Calculated properties

Formula & Theory & Magnetization M [μ_B/atom] \\
\hline
O3-LiCrO2 & DFT (r2SCAN) & 0.75 \\